Simulation summary

HSE predicts that a neutral Sc vacancy (13-fold site) in Sc2Ni3Sn2 in R3m (28-atom cell) has a density of states within about 0.4 eV of the Fermi level of 0.543 states/eV per atom.
GGA-PBEsol predicts that Ti2V2AlN3 in P6_3/mmc, #194 has a density of states within about 0.4 eV of the Fermi level of 0.525 states/eV per atom, a shear modulus (Hill average) of 152.7 GPa, a Young's modulus (Hill average) of 375.0 GPa, an elastic constant C11 of 450.3 GPa, an elastic constant C12 of 129.8 GPa and an elastic constant C13 of 124.9 GPa.
rev-vdW-DF2 predicts that Ta2Ru3Co3 in P-4m2 has a density of states within about 0.4 eV of the Fermi level of 1.103 states/eV per atom.
r2SCAN+SOC gives Cd substituting for Nb in D022 NbPd3 in I4/mmm (1 in 9) a density of states within about 0.4 eV of the Fermi level of 0.477 states/eV per atom.
r²SCAN predicts that Hf substituting for Ta (15-fold site) in Ta3GaC in Cmcm (1 in 18) has a density of states within about 0.4 eV of the Fermi level of 0.356 states/eV per atom.
r²SCAN predicts that nitrogen at the oxygen position (site 1 of 4) in ordered Hf0.5Ti0.5WO4 in Imm2, #44 (12.5% N doping) has a density of states within about 0.4 eV of the Fermi level of 0.536 states/eV per atom.
r2SCAN-L predicts that PdRhSe3 in R-3, #148 has a density of states within about 0.4 eV of the Fermi level of 0.556 states/eV per atom.
rVV10 gives LaScPd6 in P4/mmm, #123 a density of states within about 0.4 eV of the Fermi level of 0.521 states/eV per atom.
HSE predicts that zirconium at the hafnium position in ScHfPd4Ga2 in P-6m2, #187 (1-in-4 replacement) has a density of states within about 0.4 eV of the Fermi level of 0.452 states/eV per atom.
GGA-PBEsol gives Ni9ZnSi2 in P4/mmm, #123 a density of states within about 0.4 eV of the Fermi level of 0.942 states/eV per atom, a spin polarisation near the Fermi level of -18.39 % and a largest spin moment on one atom of 0.301 μB.
GGA-PBEsol predicts that neutral oxygen in an interstitial position in Ba2PdCuP2 in P-6m2, #187 (24-atom simulation cell) has a density of states within about 0.4 eV of the Fermi level of 0.274 states/eV per atom.
HSE predicts that niobium at the molybdenum position (site 3 of 3) in WMo6 in I4/mmm, #139 (3.33% Nb doping) has a density of states within about 0.4 eV of the Fermi level of 0.428 states/eV per atom.